| crystal | space group | functional | result |
|---|---|---|---|
| Tl3WO7 | Cmcm | r2SCAN meta-GGA | average Tl Bader charge 1.51 e; average W Bader charge 3.15 e; average O Bader charge -1.10 e |
| orthorhombic V-Cr compound VCr | Imma, #74 | r2SCAN meta-GGA | average V Bader charge 0.40 e; average Cr Bader charge -0.40 e |
| Ti4ZnBi2 | I4/mcm | r2SCAN meta-GGA | average Ti Bader charge 1.03 e; average Zn Bader charge -1.49 e; average Bi Bader charge -1.31 e |
| tetragonal tantalum silicide Ta3Si | I-4, #82 | r2SCAN meta-GGA | average Ta Bader charge 0.53 e; average Si Bader charge -1.59 e |
| LaRe2Si2 | Imma | r2SCAN meta-GGA | average La Bader charge 1.49 e; average Re Bader charge -0.20 e; average Si Bader charge -0.55 e |
| Y3Ni2IrIn3 | P-62m | r2SCAN meta-GGA | average Y Bader charge 1.62 e; average Ni Bader charge -1.31 e; average Ir Bader charge -1.68 e; average In Bader charge -0.19 e |
| rhombohedral potassium thallium cadmium fluoride K3Tl3CdF8 | R-3m, #166 | r2SCAN meta-GGA | average K Bader charge 0.88 e; average Tl Bader charge 0.84 e; average Cd Bader charge 1.45 e; average F Bader charge -0.83 e |
| LaRuPdSi2 | I-4m2 | r2SCAN meta-GGA | average La Bader charge 1.55 e; average Ru Bader charge -0.81 e; average Pd Bader charge -0.85 e; average Si Bader charge 0.06 e |
| tetragonal Fe-Rh-Pd compound FeRhPd2 | P4mm, #99 | r2SCAN meta-GGA | average Fe Bader charge 0.73 e; average Rh Bader charge -0.32 e; average Pd Bader charge -0.20 e |
| orthorhombic Mo-Ga compound MoGa2 | Cmcm, #63 | r2SCAN meta-GGA | average Mo Bader charge 0.19 e; average Ga Bader charge -0.10 e |
| monoclinic C10H12N4O4 | P2_1, #4 | r2SCAN+rVV10 | average C Bader charge 0.75 e; average H Bader charge 0.20 e; average O Bader charge -1.18 e; average N Bader charge -1.31 e |
| ScNiRh2 | P4/mmm | r2SCAN meta-GGA | average Sc Bader charge 1.58 e; average Ni Bader charge -0.17 e; average Rh Bader charge -0.70 e |
| orthorhombic Ti-V-Ir compound Ti5VIr6 | Immm, #71 | r2SCAN meta-GGA | average Ti Bader charge 1.56 e; average V Bader charge 1.06 e; average Ir Bader charge -1.47 e |
| orthorhombic Sc-Ni-Ga compound Sc5NiGa2 | Pbam, #55 | r2SCAN meta-GGA | average Sc Bader charge 1.36 e; average Ni Bader charge -2.52 e; average Ga Bader charge -2.15 e |
| MnIr2Zn | Fm-3m | r2SCAN meta-GGA | average Mn Bader charge 0.98 e; average Ir Bader charge -0.78 e; average Zn Bader charge 0.57 e |
| NaFeSe2 | C2/c | r2SCAN meta-GGA | average Na Bader charge 0.87 e; average Fe Bader charge 0.98 e; average Se Bader charge -0.93 e |
| orthorhombic potassium indium tin chloride K2InSn2Cl7 | Imm2, #44 | r2SCAN+rVV10 | average K Bader charge 0.86 e; average In Bader charge 0.82 e; average Sn Bader charge 1.30 e; average Cl Bader charge -0.73 e |
| cubic Ca3FeAlSi3O12 | Ia-3, #206 | r2SCAN+U | average Ca Bader charge 1.61 e; average Fe Bader charge 2.00 e; average Al Bader charge 2.61 e; average Si Bader charge 3.30 e; average O Bader charge -1.61 e |
| ZrTaO4 | P21/c | r2SCAN meta-GGA | average Zr Bader charge 2.56 e; average Ta Bader charge 2.78 e; average O Bader charge -1.34 e |
| orthorhombic rubidium platinum selenide Rb2PtSe2 | Immm, #71 | r2SCAN+rVV10 | average Rb Bader charge 0.78 e; average Pt Bader charge -0.15 e; average Se Bader charge -0.70 e |
| orthorhombic AgPtPS2 | Cmc2_1, #36 | r2SCAN meta-GGA | average Ag Bader charge 0.44 e; average Pt Bader charge 0.17 e; average P Bader charge 0.56 e; average S Bader charge -0.58 e |
| Zr2TaC3 | I4/mmm | r2SCAN meta-GGA | average Zr Bader charge 1.99 e; average Ta Bader charge 2.03 e; average C Bader charge -2.00 e |
| orthorhombic CaZnOSe | Pnma, #62 | r2SCAN meta-GGA | average Ca Bader charge 1.55 e; average Zn Bader charge 1.05 e; average O Bader charge -1.37 e; average Se Bader charge -1.24 e |
| ScMg5In2 | Amm2 | r2SCAN meta-GGA | average Sc Bader charge 1.16 e; average Mg Bader charge 1.07 e; average In Bader charge -3.26 e |
| orthorhombic Gd-Al compound GdAl | Cmcm, #63 | r2SCAN meta-GGA | average Gd Bader charge 1.08 e; average Al Bader charge -1.08 e |
| cubic Fr2B12H12 | Fm-3, #202 | r2SCAN meta-GGA | average Fr Bader charge 0.90 e; average B Bader charge 0.50 e; average H Bader charge -0.65 e |
| monoclinic zinc metavanadate (ZnV2O6) | C2/c, #15 | r2SCAN meta-GGA | average Zn Bader charge 1.48 e; average V Bader charge 2.30 e; average O Bader charge -1.01 e |
| ZrTaNbIr | F-43m | r2SCAN meta-GGA | average Zr Bader charge 1.38 e; average Ta Bader charge 0.73 e; average Nb Bader charge 0.04 e; average Ir Bader charge -2.15 e |
| Ru2O3F3 | R-3 | r2SCAN meta-GGA | average Ru Bader charge 2.12 e; average O Bader charge -0.76 e; average F Bader charge -0.66 e |
| orthorhombic vanadium molybdenum germanide V2MoGe6 | C222, #21 | r2SCAN meta-GGA | average V Bader charge 0.96 e; average Mo Bader charge 0.38 e; average Ge Bader charge -0.38 e |
| triclinic Co4B2S6O25 | P-1, #2 | r2SCAN+U | average Co Bader charge 1.54 e; average B Bader charge 2.47 e; average S Bader charge 4.12 e; average O Bader charge -1.43 e |
| monoclinic La-Y-Ni compound La3YNi2 | C2/m, #12 | r2SCAN meta-GGA | average La Bader charge 0.61 e; average Y Bader charge 1.05 e; average Ni Bader charge -1.43 e |